First-principles data

## Fe2Co3Ni3 [P-4m2]
DFT-PBE results
formation energy: -0.05 eV/atom

## Ga5AlAs6 [P3m1], Pb substituting for Ga (site 5 of 5), 1 in 15
PBE+D3(BJ) results
ΔE_sub: 1.55 eV

## pyrochlore Y2Zr2O7
HSE06@PBE results
calculated bandgap: 4.58 eV

## Hf2ZrSe6 [C2/m], isolated sheet, 2 layers
PBE+D3(BJ) results
electron affinity χ: 5.11 eV

## (110)-oriented CoAl7 surface [P2/m], 4.8 Å film
DFT (LDA) results
workfunction: 4.19 eV

## SnGe5N8 [Pm]
DFT (LDA) results
remark: doubtful
directional harmonic mean hole mass ⟨1/m_h*⟩⁻¹: 4.517 m0

## GeSi5 [P-1]
DFT-PBEsol results
a: 3.877 Å
length of lattice vector b: 6.716 Å
c-axis length: 10.23 Å

## CdMgSSe [R3m], neutral H in an interstitial position, 28-atom cell
PBE+D3 results
calculated width of the largest electronic gap close to E_F: 1.583 eV
calculated energy gap between occupied and unoccupied states: 0.000 eV

## Ge3Sn3Si2 [Cm]
GFN1-xTB (tight binding) results
alloy formation enthalpy from the Cm parent compounds Ge3Si5 and Ge3Sn5: 16.57 meV atom⁻¹

## EuLu3Hg2Cd2 [P-4m2]
SCAN results
remark: doubtful: it includes the strain energy of another functional's geometry
alloy formation enthalpy from the Fm-3m parent compounds Eu2HgCd and Lu2HgCd: 20.80 meV atom⁻¹

## (11-20)-oriented Cd3SeTe2 surface [P3m1], 9.2 Å film
PBE0@PBE results
ionization energy: 6.30 eV

## rock-salt PbTe, Sb substituting for Te, 1 in 16
SevenNet-0 (machine-learned potential) results
ΔE_sub: 0.98 eV

## Hf2TiC3 [Immm], (001) surface, 19.1 Å film
DFT-PBEsol results
mean nearest-neighbour distance: 2.202 Å
geometric slab thickness excluding atomic radii: 17.29 Å
separation of the closest pair of atoms: 2.131 Å

## SnHfGe2 [R3m]
DFT-r2SCAN results
electronic DOS in a window of about ±0.4 eV centered on the Fermi energy: 0.153 states/eV per atom

## tetragonal perovskite SrHfO3, Ca substituting for Sr, 1 in 6
vdW-DF-cx results
remark: doubtful: it includes the strain energy of another functional's geometry
ΔE_sub: 0.42 eV

## La5Sb3 [P63/mcm], neutral La interstitial, 32-atom cell, Sb-rich
DFT-r2SCAN results
formation enthalpy: 3.27 eV

## Zr2SnGeO8 [I-42m]
revPBE results
calculated bandgap: 1.94 eV

## Ag5Cl3IBr [Imm2]
DFT-PBEsol results
remark: doubtful: the cell and its end members may not have kept one structure
alloy formation enthalpy from the Immm parent compounds Ag5Cl3I2 and Ag5Cl3Br2: 0.151 meV atom⁻¹

## Ti3HfCN3 [R3m], neutral Ti on the Hf site, 32-atom cell, from the pure elements
MACE-MPA-0 (machine-learned potential) results
formation enthalpy: 0.19 eV

## (001)-oriented C49 TiSi2 surface, 8.9 Å film
DFT-PBE results
remark: doubtful: it includes the strain energy of another functional's geometry
γ_surf: 1.55 J m⁻²

## (11-20)-oriented BaGa4Sn surface [P3m1], 7.1 Å film
DFT (LDA) results
remark: doubtful: it includes the strain energy of another functional's geometry
γ_surf: 0.62 J m⁻²

## MnCoAlSi [F-43m]
MACE-MPA-0 (machine-learned potential) results
B_0: 184 GPa

## hcp Ni [P6_3/mmc]
DFT (LDA) results
remark: doubtful
average electron speed at the Fermi level: 1.963 10⁵ m/s

## CoPd [Pmmn], (100) surface, 5.3 Å film
optB88-vdW results
calculated bandgap: 0.00 eV
experiment: bulk Pd0.5Co0.5 (alloy): band gap = 0 eV (metallic, no gap)

## InGa4AlN6 [P3m1]
DFT-PBEsol results
a: 3.223 Å
c-axis length: 15.84 Å

## α-GeTe [R3m], (11-20) surface, 10.4 Å film
SCAN results
ionization energy: 4.84 eV

## (110)-oriented MgCdSe2 surface [Pmn2_1], 7.6 Å film
DFT-PBEsol results
ionization energy: 5.57 eV

## WCrSi4 [Cmmm]
PET-OMat-S (machine-learned potential) results
G_VRH: 162.2 GPa
aggregate Young's modulus Y (VRH): 385.7 GPa
ν_H: 0.189
longitudinal sound speed in the polycrystalline material: 7.533 km s⁻¹
transverse acoustic velocity v_T in polycrystalline form: 4.663 km s⁻¹
θ_D from elastic constants: 652.4 K

## TiWO5 [Pmn2_1]
DFT-PBEsol results
electronic DOS in a window of about ±0.4 eV centered on the Fermi energy: 0.009 states/eV per atom

## CdSbO3, isolated sheet
DFT-PBEsol results
calculated bandgap: 0.26 eV

## Sr5Ca3 [I4/mmm], Zr substituting for Ca (next to 2 Ca and 10 Sr), 1 in 12
DFT-PBE results
a: 8.236 Å
c-axis length: 11.44 Å
⟨d_NN⟩ (dopant site, 12-fold coordination): 3.947 Å
volume change per atom: -2.550 %

## Zn5CdS2Se4 [R3]
DFT-r2SCAN results
volume per atom: 22.6 Å3/atom